Q: What does HSE06, of the electrons alone, at long wavelengths give for NaScTi2O6 [R3]?
A: The optical anisotropy Δn is 0.131 and the refractive index is 2.149.

Q: What does r2SCAN, of the electrons alone give for PtHf2N2Br4 [C2/m]?
A: The optical anisotropy Δn is 0.518 and the refractive index is 2.205.

Q: What does r2SCAN, of the electrons alone, at long wavelengths give for Li2BeF4 [Cmcm]?
A: The optical anisotropy Δn is 0.010 and the refractive index is 1.273.
Experiment gives Li2BeF4 (rhombohedral, R-3) a size of the birefringence of 0.006 and a refractive index of 1.3.

Q: What does HSE06, of the electrons alone, at long wavelengths give for HgAsO3 [P-31m]?
A: The optical anisotropy Δn is 0.280 and the refractive index is 1.968.

Task: estimate the r2SCAN, of the electrons alone, at long wavelengths result for ZnBr3Cl [C2/c].
Answer: optical anisotropy Δn 0.737 and refractive index 1.980

Q: What does r2SCAN, of the electrons alone give for Ta2O4ICl [Amm2]?
A: The optical anisotropy Δn is 0.333 and the refractive index is 2.348.

Q: What does HSE06, of the electrons alone, at long wavelengths give for Ca3MoO6 [P21/c]?
A: The optical anisotropy Δn is 0.039 and the refractive index is 2.016.

Task: estimate the r2SCAN, of the electrons alone result for SbSeBr [Pnma].
Answer: optical anisotropy Δn 0.710 and refractive index 2.859

Q: What does r2SCAN, of the electrons alone, at long wavelengths give for BaAu2P4 [Fddd]?
A: The optical anisotropy Δn is 0.692 and the refractive index is 3.451.

Task: estimate the r2SCAN, of the electrons alone result for ZnSO4 [Cmcm].
Answer: optical anisotropy Δn 0.030 and refractive index 1.712
Experimentally, ZnSO4 (Pnma) has a refractive index of 1.658 (298 K).

Task: estimate the r2SCAN, of the electrons alone, at long wavelengths result for Ga4GeS4 [I-4].
Answer: optical anisotropy Δn 0.031 and refractive index 2.654

Task: estimate the r2SCAN, of the electrons alone result for Bi2ZrO4Cl2 [P4/mmm].
Answer: optical anisotropy Δn 0.423 and refractive index 2.175

Task: estimate the r2SCAN, of the electrons alone result for CaCu2S2 [P-3m1].
Answer: optical anisotropy Δn 0.047 and refractive index 2.728

Q: What does HSE06, of the electrons alone, at long wavelengths give for Ba2B3S6I [R32]?
A: The optical anisotropy Δn is 0.324 and the refractive index is 1.905.

Task: estimate the r2SCAN, of the electrons alone, at long wavelengths result for KSbS2 [C2/c].
Answer: optical anisotropy Δn 0.735

Task: estimate the r2SCAN, of the electrons alone, at long wavelengths result for K3Au3Sb2 [R-3m].
Answer: optical anisotropy Δn 0.366 and refractive index 3.136